Computed values

formula; symmetry; method; result
CsBa2(N3)5; Pnma; r²SCAN; "quadrupole coupling size (Ba) 26.2 MHz; highest NQR line (Ba) 13.9 MHz"
SrNiZn; C2/m; r²SCAN; "quadrupole coupling size (Ni) 3.95 MHz; highest NQR line (Ni) 2.13 MHz; field gradient Vzz (Zn) 4.30 ×10²¹ V/m²; field gradient's asymmetry (Zn) 0.14; quadrupole coupling size (Zn) 12.7 MHz; highest NQR line (Zn) 3.79 MHz"
PdCuAg14; Amm2; r²SCAN; "quadrupole coupling size (Cu) 7.40 MHz; highest NQR line (Cu) 3.75 MHz"
Ba2MgReN4; P21/m; r²SCAN; "quadrupole coupling size (Re) 185 MHz; highest NQR line (Re) 51.5 MHz"
BaMgVF6; P-31c; r2SCAN+U; "quadrupole coupling size (Mg) 0.979 MHz; highest NQR line (Mg) 0.294 MHz; field gradient Vzz (V) 0.90 ×10²¹ V/m²; field gradient's asymmetry (V) 0.00; quadrupole coupling size (V) 1.13 MHz; highest NQR line (V) 0.243 MHz"
Al2V2O7; C2/c; r2SCAN+U; "quadrupole coupling size (V) 6.83 MHz; highest NQR line (V) 1.41 MHz"
CsHg2InI4; P1; r2SCAN+rVV10; "quadrupole coupling size (In) 14.9 MHz; highest NQR line (In) 2.37 MHz"
Ca2CuGa6; P-3m1; r²SCAN; "quadrupole coupling size (Cu) 3.77 MHz; highest NQR line (Cu) 1.89 MHz; field gradient Vzz (Ga) -4.58 ×10²¹ V/m²; field gradient's asymmetry (Ga) 0.87; quadrupole coupling size (Ga) 18.9 MHz; highest NQR line (Ga) 10.6 MHz"
GdHfN2; R-3m; r²SCAN; "quadrupole coupling size (Hf) 379 MHz; highest NQR line (Hf) 81.3 MHz; field gradient Vzz (N) -0.18 ×10²¹ V/m²; field gradient's asymmetry (N) 0.16; quadrupole coupling size (N) 0.089 MHz; highest NQR line (N) 0.071 MHz"
SrMgIn6; Amm2; r²SCAN; "quadrupole coupling size (Mg) 4.64 MHz; highest NQR line (Mg) 1.28 MHz"
ordered Mg2.5Zn0.5In; P63/mmc; r²SCAN; "quadrupole coupling size (In) 27.3 MHz; highest NQR line (In) 4.55 MHz"
Li3Ca2TaSe6; C2/m; r²SCAN; "quadrupole coupling size (Ta) 265 MHz; highest NQR line (Ta) 55.5 MHz"
Ti3Ir2Ge3; P-62m; r²SCAN; "quadrupole coupling size (Ge) 43.9 MHz; highest NQR line (Ge) 6.98 MHz"
Rb2CaHgBr6; P21/c; r2SCAN+rVV10; "quadrupole coupling size (Ca) 0.396 MHz; highest NQR line (Ca) 0.079 MHz"
Hf2MnNi9; P4/mmm; r²SCAN; "quadrupole coupling size (Mn) 2.51 MHz; highest NQR line (Mn) 0.753 MHz"
La3AuGeS7; P63; r²SCAN; "quadrupole coupling size (Ge) 11.0 MHz; highest NQR line (Ge) 1.84 MHz"